{"formula": "Ta2Nb3WC6", "sg": "C2/m, No. 12", "case": "(100) surface, 4.7 Å film", "xc": "DFT (PBEsol)", "surface energy [J/m2]": 3.52}
{"formula": "zirconium titanate (ZrTiO4)", "sg": "P2/c, No. 13", "case": "(001) surface, 12.7 Å film", "xc": "SevenNet-l3i5 (machine-learned potential)", "surface energy [J/m2]": 0.93}
{"formula": "aluminum antimonide (AlSb)", "case": "(110) surface, 8.8 Å film", "xc": "PET-OMAD-S (machine-learned potential)", "surface energy [J/m2]": 0.60}
{"formula": "SrAgSeF", "sg": "P4/nmm, No. 129", "case": "(100) surface, 8.4 Å film", "xc": "PET-OMAD-S+D3(BJ) (machine-learned potential)", "surface energy [J/m2]": 1.10}
{"formula": "TiGeSi", "sg": "C2/c", "case": "(001) surface, 8.7 Å film", "xc": "DFT (PBE)", "surface energy [J/m2]": 1.65}
{"formula": "WN", "sg": "P63mc", "case": "(10-10) surface, 5.0 Å film", "xc": "PET-MAD-S 1.6 (machine-learned potential)", "surface energy [J/m2]": 0.66}
{"formula": "Sb4SeTe5", "sg": "C2/m, No. 12", "case": "(010) surface, 4.2 Å film", "xc": "revPBE", "remark": "doubtful: it includes the strain energy of another functional's geometry", "surface energy [J/m2]": 0.14}
{"formula": "zinc-blende aluminum nitride", "case": "(110) surface, 15.5 Å film", "xc": "r2SCAN+D3(BJ)", "remark": "doubtful: it includes the strain energy of another functional's geometry", "surface energy [J/m2]": 2.81}
{"formula": "In2Ga3P2As3", "sg": "Imm2", "case": "(010) surface, 8.1 Å film", "xc": "LAK", "remark": "doubtful: it includes the strain energy of another functional's geometry", "surface energy [J/m2]": 0.71}
{"formula": "C40 chromium disilicide", "sg": "P6_222, No. 180", "case": "(0001) surface, 4.2 Å film", "xc": "MACE-MPA-0 (machine-learned potential)", "surface energy [J/m2]": 1.67}
{"formula": "V2Cl", "sg": "C222", "case": "(001) surface, 17.2 Å film", "xc": "DFT-LDA", "remark": "doubtful: it includes the strain energy of another functional's geometry", "surface energy [J/m2]": 4.41}
{"formula": "CuAu-type LiBi", "case": "(110) surface, 9.4 Å film", "xc": "AM05", "remark": "doubtful", "surface energy [J/m2]": 0.50}